Computed values

| formula | case | method | remark | isotropic ⁷³Ge hyperfine coupling a [MHz] | axial ⁷³Ge hyperfine coupling b (A∥ = a + 2b) [MHz] |
|---|---|---|---|---|---|
| germanium (Ge) | vacancy, at the measured lattice, charge -2, spin 1, about C3v symmetry, nucleus: Ge with 3 Ge at 2.49 to 2.51 Å, with the most spin, mean of 3 alike | HSE | the ground state is unsure; probably depends on the cell's size; sensitive to the k-mesh; the isotropic part lacks core polarization | -96.3 | -4.90 |